DFT results

1. CdHg3SeTe3 (R3m, #160), substitutional As impurity at the Se site (As_Se), 1 of 4 replaced: HSE06 (remark: doubtful: it includes the strain energy of another functional's geometry) energy of substitution 1.44 eV
2. RuCu3Al6 (P3m1, #156), substitutional In impurity at the Al site (In_Al) (site 1 of 6), 1 of 18 replaced: HSE06 (remark: doubtful: it includes the strain energy of another functional's geometry) energy of substitution 0.61 eV